Simulation summary

compound  symmetry  system  theory  remark  result
CrKNa₂O₄  I4̄2m  K-site Rb, 1-in-4 replacement  DFT-r2SCAN  -  substitution energy E_sub 0.0 eV
scandium dioxide (ScO₂)  C2/m  O-site As (next to 4 Sc), 1-in-16 replacement  r²SCAN+D3(BJ)-ATM  -  substitution energy E_sub 5.7 eV
Sc5Pd4Zn  P4/mmm  (110) surface, 9.2 Å film  DFT-r2SCAN  -  surface energy γ 1.3 J/m^2
SSeTeZn₃  Imm2  Se-site P, 1-in-5 replacement  DFT-HSE06  doubtful: it includes the strain energy of another functional's geometry  substitution energy E_sub 2.3 eV
V4AlC2P  P-6m2  -  DFT-r2SCAN  -  lattice parameter a 2.974 Å; unit-cell parameter c 11.96 Å; calculated density 5.178 g/cc; nearest-neighbor distance averaged over all atoms 2.162 Å; minimum atomic pair distance r_min 2.010 Å
AgAuS  P2₁/m  neutral S vacancy defect, simulation box of 36 atoms  r²SCAN+D3(BJ)  -  computed width of the largest electronic gap close to EF 0.995 eV; computed energy gap between occupied and unoccupied states 0.995 eV
ZrTiAs2  R3m  -  PBEsol+DMFT  -  largest lasting magnetic moment of any d shell in the paramagnetic regime 0.093 μ_B; maximum instantaneous local moment of a d shell 1.634 μ_B; quasiparticle mass renormalisation 1.127
Cs3H2F  P-3m1  neutral Li interstitial, 24-atom cell  DFT-r2SCAN  doubtful: the moment doesn't fit the electron count, so bands are partly filled on this k-mesh  net spin magnetization integrated over the cell 0.768 μ_B; maximum site-projected spin moment 0.030 μ_B
ordered In₀.₂₅Al₀.₇₅As (112̄0)  P3m1  10.2 Å thick  DFT-r2SCAN  -  ionization energy 5.5 eV
CeCsS₂  R3̄m  -  PBE0  -  computed energy gap between occupied and unoccupied states 3.089 eV; maximum site-projected spin moment 0.983 μ_B
Si₂Sn₂Ti₆Zr  R3m  -  DFT (LDA)  -  N(E) within ~0.4 eV of EF 1.034 states/eV per atom
HfSSe  C2/m  atomically thin sheet, 3 ML  vdW-DF-cx  -  computed lowest direct bandgap 0.728 eV
Al₂C₂CrNb₃  P3m1  -  MS1  -  N(E) within ~0.4 eV of EF 0.419 states/eV per atom
Rh₈Ru (100)  I4/mmm  8.0 Å thick  DFT-r2SCAN  -  workfunction 4.4 eV
AsRhSr  P2₁3  -  mBEEF  doubtful: it includes the strain energy of another functional's geometry  enthalpy of formation -1.0 eV per atom
AsBaSb (010)  P2₁/m  8.5 Å thick  HISS  doubtful: it includes the strain energy of another functional's geometry  surface energy γ 0.4 J/m^2
Au₈Sn  I4/mmm  -  DFT-HSE06  doubtful: it includes the strain energy of another functional's geometry  enthalpy of formation 0.0 eV per atom
Hf2Ni2Zn3  C2/m  (100) surface, 8.2 Å film  DFT-PBEsol  -  surface energy γ 2.1 J/m^2
Mg2SSe  I-42d  (110) surface, 12.3 Å film  GAM  -  ionization energy 6.0 eV
silver hydrogen phosphate (Ag₂HPO₄)  P3₁12  Ag-site Hg (5-fold site), 1-in-6 replacement  DFT-r2SCAN  -  substitution energy E_sub 0.6 eV
Ga₂Pt₂SrY  C2/m  neutral Pt vacancy defect, simulation box of 24 atoms  HSE12s  -  N(E) within ~0.4 eV of EF 0.531 states/eV per atom
Pb₃S₂Se (100)  Immm  8.4 Å thick  optPBE-vdW  -  ionization energy 4.8 eV
Ag₂BaSe₄Si  I4̄2m  -  r²SCAN+SOC  -  enthalpy of formation -0.9 eV per atom
Ge3Si3N8  R3  -  DFT-HSE06  -  computed width of the largest electronic gap close to EF 4.708 eV; computed energy gap between occupied and unoccupied states 4.708 eV